Calculated properties

formula, case, functional, remark, result
O3* → O2* + O* on Ir(111) with 2.5 Me-amd per nm², "1.61 nm² cell, Me-amd: N,N'-dimethylacetamidinate", harmonic transition-state theory on r²SCAN+rVV10//rev-vdW-DF2, "the same calculation in rev-vdW-DF2 missed its lab check on clean surfaces' barriers; an adsorbed state may be short-lived; no saddle was found on the path; may be too fast, as any rise to the separated fragments isn't counted", "log₁₀(k_−1/s⁻¹), reverse step, per site with θ = 1 for each reacting adsorbate, T = 300 °C -6.1"
metal-ferroelectric-metal stack of (111)-oriented Pca2_1 Hf0.5Zr0.5O2 and Rh(111) electrodes at zero bias, "6 cation planes thick, ordered alloy, fcc Rh strained to fit the film, abrupt single-domain model, polarization counted from cubic fluorite, with 1 O removed for each outermost cation at its top interface, polarized toward the top interface, at the interface that the polarization points toward", r²SCAN+rVV10, not checked against measurements, "number of contacts per unit area between film Zr and electrode Rh atoms 17.7 per nm²; d_min(Zr_film–Rh_electrode) 2.44 Å; average Zr–Rh contact length (Zr in the film, Rh in the electrode) 2.87 Å; number of contacts per unit area between film Hf and electrode Rh atoms 22.1 per nm²; d_min(Hf_film–Rh_electrode) 2.52 Å; average Hf–Rh contact length (Hf in the film, Rh in the electrode) 3.11 Å"